Simulation summary

HSE06 on r²SCAN+rVV10 geometries run on zb-Al0.75Sc0.25N:Ga with Ga on 16.7% of cation sites, 0 GPa, Al28Sc12Ga8N48 quasirandom supercell, single configuration (remark: not checked against measurements) finished: energy referenced to the wurtzite polymorph = 93.9 meV per formula unit
PBE0-D3(BJ) run on gas-phase reaction ScEt3 → ScHEt2 + C2H4 (remark: not checked against measurements; the saddle lies below the separated products) finished: HTS − H_reactants at 298 K, single step = 80.7 kJ/mol, ΔS^‡ for one step at 298 K, 1 bar = -24 J/(mol K)
harmonic transition-state theory on r²SCAN+rVV10//rev-vdW-DF2 run on reaction Al(C2H5)(EtCp)* → Al(C2H5)* + (EtCp)* on Al-terminated RuAl(100) (remark: the same calculation in rev-vdW-DF2 missed its lab check on barriers) finished: log10 of the rate constant of the forward reaction in s⁻¹ at 200 °C = 6.2, log10 of the rate constant of the forward reaction in s⁻¹ at 300 °C = 7.6, log10 of the rate constant of the forward reaction in s⁻¹ at 400 °C = 8.5, log10 of the reverse rate coefficient in s⁻¹ per surface site at 300 °C, for unit coverages of the reacting species = 10.5
HSE06 + Boltzmann transport with a constant mean free path run on orthorhombic HfMoSi (Pnma), structure optimized with r2SCAN, axes chosen so that c > a > b (remark: not checked against measurements) finished: transverse Lorentz-force magnetoresistance Δρ/ρ (mean over three axes, B × MFP = 100 T nm) = 2.7 %, transverse Lorentz-force magnetoresistance Δρ/ρ (mean over three axes, B × MFP = 1000 T nm) = 76 %, longitudinal Lorentz-force magnetoresistance Δρ/ρ0 (three-axis mean, B × mean free path = 100 T nm) = 1.1 %, longitudinal Lorentz-force magnetoresistance Δρ/ρ0 (three-axis mean, B × mean free path = 1000 T nm) = 20 %